formula	case	functional	remark	result
wurtzite AlN, 180° domain wall, (21-30) wall plane	IDB* inversion domain boundary, kinks every 2½ unit cells, wall step by motion of these kinks, biaxial strain of +4% normal to the c axis	HSE06 on r2SCAN+rVV10 geometries	not checked against measurements	wall energy 228.8 mJ/m²; barrier for the whole wall to move one step 126.7 mJ/m²
amorphous HfO2 with 6.7 OH/nm²	(cyclopentadienyl)tris(dimethylamido)hafnium adsorbed on a full inhibitor layer of HCOOH (bound by HCOOH + OH* → CHO2* + H2O; 6.7 per nm²), less one molecule per cell,, in-plane cell area 1.19 nm², pressure of the gas 10 Pa	transition-state theory on HSE06-D3(BJ)//r2SCAN+rVV10	not checked against measurements; one patch of a glass that a learned potential made; with estimated vibrations	log10 of the equilibrium fractional coverage by the intact molecule, ignoring reactions (250 °C) -5.5